First-principles data

| Crystal | Space group | Case | measured | Theory | Remark | Result |
|---|---|---|---|---|---|---|
| HfSTe | P2_1/m, no. 11 | - | - | r²SCAN+D3(BJ) | doubtful: the gap is so narrow that the bands may be crossed or inverted | calculated band gap 0.03 eV |
| MgCd2Hg2S5 | Imm2 | - | - | hybrid DFT (HSE06) | - | formation energy -0.73 eV/atom |
| (100)-oriented uranium borocarbide surface | Cmcm, no. 63 | 5.4 Å thick film | - | MACE-MPA-0 (machine-learned potential) | - | surface energy 2.50 J/m2 |
| AlB2-type MgB2 | P6/mmm | Sc substituting for Mg, 1 in 24 | - | r²SCAN+SOC | doubtful: it includes the strain energy of another functional's geometry | substitution energy -2.17 eV |
| (11-20)-oriented MgZr2N surface | R3m, no. 160 | 9.8 Å thick film | - | hybrid DFT (HSE06) | - | density of states within about 0.2 eV of the Fermi level 0.567 states/eV per atom |
| NbW3S6Se2 | Imm2, no. 44 | neutral sulfur vacancy (VS) (next to 1 Nb and 2 W), 24-atom cell, chemical potentials of the pure elements | - | PET-OMat-S (machine-learned potential) | doubtful: it includes the strain energy of another functional's geometry | formation energy 3.26 eV |
| Sc3Zn2Ga | P4/mmm, no. 123 | - | - | DFT-PBEsol | - | volume 18.0 Å³/atom |
| Tl3OAt | P6_3/mmc, no. 194 | neutral astatine vacancy (VAt), cell size N_atoms = 30 | - | DD-r²SCANH | doubtful | net spin moment of the cell 1 μB |
| Nb2C | P-3m1 | (10-10) surface, 8.1 Å film | bulk NbC0.5 (alloy, orthorhombic): band gap 0 eV (a metal, no gap) | DFT (r2SCAN) | - | calculated band gap 0.00 eV |
| WCrB | Pnma, no. 62 | - | - | r²SCAN+rVV10 | - | density of states within about 0.4 eV of the Fermi level 0.606 states/eV per atom |
| Ni2SeS3 | P-3m1, no. 164 | - | - | r²SCAN+D3(BJ) | - | volume 16.0 Å³/atom |
| Ti2V13W12 | Cm | far pair | - | DFT-PBEsol | doubtful | interaction energy of the pair (negative for attraction) -0.135 eV |